DFT results

Within PBEsol, a (110)-oriented tetragonal Ru-Pt compound Ru3Pt5 surface in P4/mmm, tetragonal (3.8 Å thick film) is found to have a surface energy γ of 2.55 J/m2.
Within HISS+SOC, a (11-20)-oriented trigonal PbSn2Se2Te surface in P3m1, trigonal (6.5 Å thick film) is found to have an E_vac − E_VBM of 4.81 eV.
a (110)-oriented tetragonal Ti-Ta-Mn compound Ti2TaMn surface in P4/mmm, tetragonal (16.8 Å thick film) was studied in HISS, where its workfunction equals 4.39 eV.
Rh at the Ti position in tetragonal SrTiO3 (substituted fraction x = 1/8) was studied in r2SCAN, where its a-axis length equals 5.519 Å, its c equals 7.867 Å, its ⟨dNN⟩ (dopant site, 6-fold coordination) equals 1.980 Å and its atomic volume change ΔΩ/Ω0 equals 0.046 %.
Co at the Zn position in orthorhombic Mg-Zn-Sn compound MgZnSn in Cmc2_1, orthorhombic (substituted fraction x = 1/8) was studied in PBEsol (remark: doubtful: it relaxed to a cell whose proportions differ from the given one's by over 8%), where its substitutional energy equals 0.01 eV.
rhombohedral Ca3ScCoO6 (calcium scandium cobalt oxide) in R-3c, rhombohedral was studied in EV93, where its calculated largest spacing between adjacent energy levels near the Fermi level equals 1.875 eV and its calculated occupied-unoccupied gap equals 1.875 eV.
Within r2SCAN, Ge at the As position in tetragonal BaTaRuAs2 (barium tantalum ruthenium arsenide) in I-4m2, tetragonal (substituted fraction x = 1/10) is found to have an electronic density of states near the Fermi level (within about 0.4 eV) of 0.458 states/eV per atom.
Within r2SCAN, monoclinic NaHf2VF11 (sodium hafnium vanadium fluoride) in C2/m, monoclinic is found to have a maximum site-projected spin moment of 2.426 Bohr magnetons.
Within r²SCAN+D3(BJ), a neutral Cu vacancy (9-fold site) in monoclinic Cu2Te (copper telluride) in C2/m, monoclinic (24-atom supercell) is found to have a mean outward relaxation of the nearest neighbours around the defect of -0.059 Å and a maximum change in position of a host atom of 0.178 Å.
a (100)-oriented tetragonal Ca-Ag-Zn compound CaAg2Zn2 surface in I4/mmm, tetragonal (4.1 Å thick film) was studied in PET-MAD-S 1.6 (machine-learned potential), where its surface energy γ equals 0.81 J/m2.
orthorhombic InAlGaN3 (indium aluminum gallium nitride) in Pmn2_1, orthorhombic was studied in PBEsol, where its hole eff. mass (directional harmonic avg.) equals 0.559 m0 and its ΔE_mix vs. Pmn21 InGa2N3 and Pmn21 InAl2N3 equals -7.187 meV atom⁻¹.
Within PBEsol, cubic Mn-Co-Pt-Ga compound MnCoPtGa in F-43m, cubic is found to have an atomic volume of 13.0 Å³ per atom.
A neutral Te vacancy (next to 2 Ba and 4 Sr) in tetragonal BaSrTe2 (barium strontium telluride) in P4/mmm, tetragonal (32-site supercell, all Δμ = 0 relative to the elemental phases) was studied in HSE06 (remark: doubtful: it includes the strain energy of another functional's geometry), where its E_form equals 4.39 eV.
Within PBEsol, a (001) film of La5P4As (about 11 Å thick ({110} on the underlying cubic axes), with Ce for the outermost La) is found to have a workfunction of 3.36 eV.
Within r²SCAN+SOC, a neutral Ba self-interstitial in tetragonal Ba-Al compound Ba2Al in I4/mmm, tetragonal (27-atom supercell) is found to have an electronic density of states near the Fermi level (within about 0.4 eV) of 0.854 states/eV per atom.
Within r2SCAN, Zr5Pt3 in P-4m2 is found to have an atomic volume of 19.1 Å³ per atom.
Within PBEsol, a neutral Hf-on-V antisite (site 2 of 3) in HfNb2V3N6 in P3m1 (48-atom cell, from the pure elements) is found to have an E_form of -1.17 eV.
Within HSE06+D3, an isolated sheet of monoclinic Sb2SeTe2 in P2/m, monoclinic (2-layer) is found to have an E_vac − E_VBM of 5.17 eV.
Within HSE12, Ca3Cu4Ga4 in I-43m is found to have an electronic density of states near the Fermi level (within about 0.4 eV) of 0.338 states/eV per atom.
Within PET-MAD-S 1.6+D3(BJ) (machine-learned potential), tetragonal Ba2Se3 (barium selenide) in I4_1md, tetragonal is found to have an atomic volume of 31.9 Å³ per atom.
Within rMS-RPBEl, Mo substituting for S in GaS in R-3m (1 in 14) (remark: doubtful: it includes the strain energy of another functional's geometry) is found to have a substitutional energy of 5.61 eV.
Within PET-OMat-S (machine-learned potential), a (110) slab of orthorhombic TlPbBr3 (thallium lead bromide) in Cmcm, orthorhombic (12.4 Å thick film) is found to have a surface energy γ of 0.14 J/m2.
monoclinic Hf-Nb-In compound Hf5NbIn2 in C2/m, monoclinic was studied in r2SCAN, where its a-axis length equals 6.181 Å, its lattice constant b equals 6.180 Å and its c equals 9.566 Å.
Within r²SCAN-L, a neutral Pd vacancy in tetragonal Ta-Pd compound Ta3Pd2 in I4/mmm, tetragonal (25-atom supercell) is found to have an electronic density of states near the Fermi level (within about 0.4 eV) of 0.771 states/eV per atom.
Within r2SCAN, a (10-10)-oriented trigonal Rh-Ni compound Rh7Ni2 surface in P-31m, trigonal (7.9 Å thick film) is found to have a workfunction of 4.37 eV.
Ta substituting for Zr in ZrAgZnSn in Pmmm (1 in 8) was studied in PBEsol, where its electronic density of states near the Fermi level (within about 0.4 eV) equals 0.355 states/eV per atom.
Within LDA, tetragonal Au-In compound Au8In in I4/mmm, tetragonal (remark: doubtful: it includes the strain energy of another functional's geometry) is found to have a ΔEf of -0.05 eV per atom.
Within MACE-MPA-0 (machine-learned potential), tetragonal Rb-Al-In compound Rb4AlIn5 in I4mm, tetragonal is found to have a Voigt–Reuss–Hill shear modulus of 6.60 GPa, a Hill-averaged Young's modulus of 17.05 GPa, a Γ-point frequency of the computational cell's topmost phonon branch of 187.6 1/cm, a ν_VRH of 0.292, a longitudinal wave velocity of the polycrystalline aggregate of 2.353 km s⁻¹ and a vt (polycrystal) of 1.275 km s⁻¹.
Within PET-OMat-S (machine-learned potential), a neutral Au vacancy (site 2 of 3) in tetragonal Mn-Au compound MnAu7 in I4/mmm, tetragonal (supercell size: 32 atoms, chemical potential limit: Au-rich) is found to have an E_form of 0.51 eV.
triclinic CsH2N in P1, triclinic was studied in LDA, where its calculated largest spacing between adjacent energy levels near the Fermi level equals 1.561 eV and its calculated occupied-unoccupied gap equals 1.561 eV.
Within r2SCAN, a neutral Y vacancy (site 2 of 2) in orthorhombic Y3Sc4N7 (yttrium scandium nitride) in Immm, orthorhombic (28-site supercell, all Δμ = 0 relative to the elemental phases) is found to have an E_form of 9.70 eV.
Ge at the Al position in monoclinic K3AlO3 (potassium aluminum oxide) in C2/m, monoclinic (substituted fraction x = 1/4) was studied in PBEsol, where its substitutional energy equals 4.01 eV.